First-principles data

formula, case, method, remark, highest stable charge [e]
m-zirconia, nearest-neighbor Mg_Zr–C_O pair, HSE06, the host may rearrange around C_O–Mg_Zr(+6); C_O–Mg_Zr(+6) may not be converged; shallow levels aren't counted, 6